DFT results

compound  space group  case  functional  remark  calculated smallest direct gap [eV]
Y2CBr2  R-3m  -  LDA (VWN)  -  0.818
Ba2CN2Br2  C2/m  (010) surface, 11.5 Å film  HSEsol  -  4.066
CsInBr2(001) slab  No. 15  slab thickness = 10.0 Å  HSE06  -  2.981
MgPb2I6  No. 12  -  SCAN+rVV10  -  2.966
Cs2NaVO4(010) slab  No. 11  slab thickness = 6.1 Å  HSE03+SOC  -  4.536
Bi2Si2O7(110) slab  No. 12  slab thickness = 5.6 Å  PBEsol  -  2.757
KZnP  No. 187  -  HSE06  -  1.601
CaYAgS3(100) slab  No. 11  slab thickness = 7.3 Å  PBEsol  -  1.058
magnesium boron nitride(110) slab  No. 123  slab thickness = 6.5 Å  HSE12s  -  2.149
sodium gallate(010) slab  No. 33  slab thickness = 10.8 Å  PBEsol  -  2.379
YAgS2(001) slab  No. 12  slab thickness = 12.2 Å  HSE06  -  1.978
ordered GaTe0.5S0.5  No. 186  two-dimensional crystal, 2 layers thick  HSE06+D3(BJ)  -  1.257
ordered In0.25Al0.75P0.5Sb0.5(11-20) slab  No. 160  slab thickness = 8.4 Å  N12-SX  -  1.879
ordered ZnS0.4Se0.2Te0.4(11-20) slab  No. 160  slab thickness = 4.0 Å  HSE06  -  3.625
Sr2CdO3(10-10) slab  No. 164  slab thickness = 6.1 Å  PBEsol  doubtful: the cells may differ in a second way, such as a distortion that only some of them made, so their differences needn't come from the stated change  1.682
InGa2As3(110) slab  No. 20  slab thickness = 5.5 Å  r2SCAN  -  1.440
Cs2Sb2Al2O7(10-10) slab  No. 164  slab thickness = 9.9 Å  r2SCAN  -  1.145
In2B2As3Sb  Cm  (010) surface, 9.3 Å film  HSE06  -  0.934
ordered Sn0.5Ge0.5Se0.5Te0.5(11-20) slab  No. 160  slab thickness = 6.3 Å  LAK  -  1.079
K5H3F2(010) slab  No. 12  slab thickness = 7.7 Å  PBEsol+D3  doubtful  3.340
YAlCO(11-20) slab  No. 186  slab thickness = 6.9 Å  r2SCAN  -  1.855
CaZn2P2  P-3m1  (10-11) surface, 6.1 Å film  PBEsol  -  0.945
SrZn2F6(11-20) slab  No. 162  slab thickness = 8.0 Å  PBEsol  -  4.404
ordered In0.5Ga0.5S0.5Se0.5  No. 156  two-dimensional crystal, 1-layer  LDA  -  1.225